Simulation summary

| formula | space group | system | method | distance from F to its nearest atom (in the bulk, charge +1) [Å] | Löwdin charge of F (in the bulk, charge +1) [e] |
|---|---|---|---|---|---|
| SiC | F-43m, No. 216 | F_i at the 90° C-core Shockley partial, Burgers vector 1/6⟨112⟩, line along ⟨110⟩, glide plane (111), core structure: glide set, with the double-period reconstruction, one defect per 12.3 Å of line | r2SCAN meta-GGA | 1.52 | -0.26 |